DFT results

Calculations on Sn on In's site near the interface of amorphous HfO2 on amorphous In3GaZn2O8 (6.3 Å into the amorphous In3GaZn2O8 from interface 2, at a site bonded to 5 O) with HSE (remark: one site in one model; shallow levels aren't counted) yield a stable charge state across the a-In3GaZn2O8 band gap of 1 e.